Computed values

PBEsol gives VTaC in No. 156 (remark: doubtful) a Drude plasma energy (along c) of 2.727 eV.
PBE predicts that PdFe3 in No. 187 has a Drude plasma energy (along c) of 4.762 eV, a resistivity times mean free path, ρλ (mean over directions) of 8.145 10⁻¹⁶ Ω m², a resistivity times mean free path, ρλ (in the basal plane) of 7.078 10⁻¹⁶ Ω m² and a resistivity times mean free path, ρλ (along c) of 11.66 10⁻¹⁶ Ω m².
PBEsol gives In2CuAg in No. 156 (remark: doubtful) a Drude plasma energy (along c) of 7.654 eV.
PBE predicts that L10 PtCo has a Drude plasma energy (along c) of 6.355 eV, a resistivity times mean free path, ρλ (mean over directions) of 6.245 10⁻¹⁶ Ω m², a resistivity times mean free path, ρλ (in the basal plane) of 5.863 10⁻¹⁶ Ω m² and a resistivity times mean free path, ρλ (along c) of 7.181 10⁻¹⁶ Ω m².
PBEsol predicts that tetrataenite (FeNi) has a Drude plasma energy (along c) of 6.381 eV, a resistivity times mean free path, ρλ (mean over directions) of 6.960 10⁻¹⁶ Ω m², a resistivity times mean free path, ρλ (in the basal plane) of 6.634 10⁻¹⁶ Ω m² and a resistivity times mean free path, ρλ (along c) of 7.721 10⁻¹⁶ Ω m².
PBEsol predicts that MoTaN in No. 156 (on the lattice of HfMoN) (remark: doubtful) has a Drude plasma energy (along c) of 6.514 eV.
PBEsol predicts that PdCo2Fe in No. 123 has a Drude plasma energy (along c) of 6.329 eV, a resistivity times mean free path, ρλ (mean over directions) of 7.040 10⁻¹⁶ Ω m², a resistivity times mean free path, ρλ (in the basal plane) of 7.234 10⁻¹⁶ Ω m² and a resistivity times mean free path, ρλ (along c) of 6.683 10⁻¹⁶ Ω m².
PBEsol gives tulameenite (CuPt2Fe) (remark: not the ground state) a Drude plasma energy (along c) of 6.196 eV, a resistivity times mean free path, ρλ (mean over directions) of 8.492 10⁻¹⁶ Ω m², a resistivity times mean free path, ρλ (in the basal plane) of 8.625 10⁻¹⁶ Ω m² and a resistivity times mean free path, ρλ (along c) of 8.238 10⁻¹⁶ Ω m².
PBE gives NiCo2Fe in No. 156 a Drude plasma energy (along c) of 5.063 eV, a resistivity times mean free path, ρλ (mean over directions) of 7.767 10⁻¹⁶ Ω m², a resistivity times mean free path, ρλ (in the basal plane) of 7.131 10⁻¹⁶ Ω m² and a resistivity times mean free path, ρλ (along c) of 9.453 10⁻¹⁶ Ω m².
PBE predicts that τ-manganese aluminum has a Drude plasma energy (along c) of 6.555 eV, a resistivity times mean free path, ρλ (mean over directions) of 9.492 10⁻¹⁶ Ω m², a resistivity times mean free path, ρλ (in the basal plane) of 10.68 10⁻¹⁶ Ω m² and a resistivity times mean free path, ρλ (along c) of 7.763 10⁻¹⁶ Ω m².
PBEsol predicts that Ni3Pd in No. 123 has a Drude plasma energy (along c) of 5.869 eV, a resistivity times mean free path, ρλ (mean over directions) of 5.297 10⁻¹⁶ Ω m², a resistivity times mean free path, ρλ (in the basal plane) of 4.841 10⁻¹⁶ Ω m² and a resistivity times mean free path, ρλ (along c) of 6.525 10⁻¹⁶ Ω m².
PBE gives AlCu in P63/mmc (remark: doubtful) a Drude plasma energy (along c) of 8.497 eV.
PBE predicts that CoRuTaTi in No. 99 has a Drude plasma energy (along c) of 3.921 eV, a resistivity times mean free path, ρλ (mean over directions) of 12.60 10⁻¹⁶ Ω m², a resistivity times mean free path, ρλ (in the basal plane) of 12.31 10⁻¹⁶ Ω m² and a resistivity times mean free path, ρλ (along c) of 13.21 10⁻¹⁶ Ω m².
PBE gives NbCrCN in No. 123 (on the lattice of TiNbCN) a Drude plasma energy (along c) of 5.334 eV, a resistivity times mean free path, ρλ (mean over directions) of 10.27 10⁻¹⁶ Ω m², a resistivity times mean free path, ρλ (in the basal plane) of 9.797 10⁻¹⁶ Ω m² and a resistivity times mean free path, ρλ (along c) of 11.36 10⁻¹⁶ Ω m².
PBEsol gives CsCl-type MnNi (at 15 GPa) a Drude plasma energy (along c) of 5.853 eV, a resistivity times mean free path, ρλ (mean over directions) of 6.978 10⁻¹⁶ Ω m², a resistivity times mean free path, ρλ (in the basal plane) of 6.977 10⁻¹⁶ Ω m² and a resistivity times mean free path, ρλ (along c) of 6.980 10⁻¹⁶ Ω m².
PBEsol predicts that Cu2NiRu in No. 123 has a Drude plasma energy (along c) of 4.424 eV, a resistivity times mean free path, ρλ (mean over directions) of 7.123 10⁻¹⁶ Ω m², a resistivity times mean free path, ρλ (in the basal plane) of 6.969 10⁻¹⁶ Ω m² and a resistivity times mean free path, ρλ (along c) of 7.452 10⁻¹⁶ Ω m².
PBEsol gives NiPt in No. 164 a Drude plasma energy (along c) of 5.778 eV, a resistivity times mean free path, ρλ (mean over directions) of 5.309 10⁻¹⁶ Ω m², a resistivity times mean free path, ρλ (in the basal plane) of 5.182 10⁻¹⁶ Ω m² and a resistivity times mean free path, ρλ (along c) of 5.584 10⁻¹⁶ Ω m².
PBEsol predicts that Ni3Fe in No. 123 has a Drude plasma energy (along c) of 5.480 eV, a resistivity times mean free path, ρλ (mean over directions) of 5.472 10⁻¹⁶ Ω m², a resistivity times mean free path, ρλ (in the basal plane) of 4.588 10⁻¹⁶ Ω m² and a resistivity times mean free path, ρλ (along c) of 8.901 10⁻¹⁶ Ω m².
PBE predicts that CuCo in No. 194 has a Drude plasma energy (along c) of 5.698 eV, a resistivity times mean free path, ρλ (mean over directions) of 6.585 10⁻¹⁶ Ω m², a resistivity times mean free path, ρλ (in the basal plane) of 5.887 10⁻¹⁶ Ω m² and a resistivity times mean free path, ρλ (along c) of 8.627 10⁻¹⁶ Ω m².
PBE gives CuRuCo2 in No. 187 a Drude plasma energy (along c) of 4.996 eV, a resistivity times mean free path, ρλ (mean over directions) of 7.029 10⁻¹⁶ Ω m², a resistivity times mean free path, ρλ (in the basal plane) of 6.444 10⁻¹⁶ Ω m² and a resistivity times mean free path, ρλ (along c) of 8.585 10⁻¹⁶ Ω m².
PBEsol predicts that FeCo in No. 141 has a Drude plasma energy (along c) of 5.786 eV, a resistivity times mean free path, ρλ (mean over directions) of 6.609 10⁻¹⁶ Ω m², a resistivity times mean free path, ρλ (in the basal plane) of 6.305 10⁻¹⁶ Ω m² and a resistivity times mean free path, ρλ (along c) of 7.314 10⁻¹⁶ Ω m².
PBEsol predicts that PdCoPtMn in No. 99 (remark: not the ground state) has a Drude plasma energy (along c) of 4.997 eV, a resistivity times mean free path, ρλ (mean over directions) of 8.815 10⁻¹⁶ Ω m², a resistivity times mean free path, ρλ (in the basal plane) of 7.407 10⁻¹⁶ Ω m² and a resistivity times mean free path, ρλ (along c) of 14.22 10⁻¹⁶ Ω m².
PBE gives FePtNi2 in P-3m1 a Drude plasma energy (along c) of 4.540 eV, a resistivity times mean free path, ρλ (mean over directions) of 6.521 10⁻¹⁶ Ω m², a resistivity times mean free path, ρλ (in the basal plane) of 5.388 10⁻¹⁶ Ω m² and a resistivity times mean free path, ρλ (along c) of 11.25 10⁻¹⁶ Ω m².
PBE predicts that L10 iron palladium has a Drude plasma energy (along c) of 6.292 eV, a resistivity times mean free path, ρλ (mean over directions) of 8.066 10⁻¹⁶ Ω m², a resistivity times mean free path, ρλ (in the basal plane) of 7.604 10⁻¹⁶ Ω m² and a resistivity times mean free path, ρλ (along c) of 9.181 10⁻¹⁶ Ω m².